Calculated properties

We ran r2SCAN+rVV10//rev-vdW-DF2 on AlCl2I on the θ-CuAl2(101) surface terminated by Al and Cu (remark: the same calculation in rev-vdW-DF2 missed its lab check on binding energies) and found that its harmonic free energy of adsorption at 10 Pa (200 °C) is -0.61 eV, its harmonic free energy of adsorption at 10 Pa (300 °C) is -0.36 eV and its harmonic free energy of adsorption at 10 Pa (400 °C) is -0.10 eV.